Calculated properties

[r²SCAN shifted to the HSE06 gap] Ba3Cu2O5 in Immm: calculated offset of the absorption onset above the band gap = 0.50 eV, photon energy hν at the 10 per micron onset of direct absorption = 2.78 eV, coefficient of direct absorption for 589 nm light = 0.00 per μm, maximum theoretical PV efficiency for a 0.5-micrometer-thick absorber (direct absorption only) = 5.9 %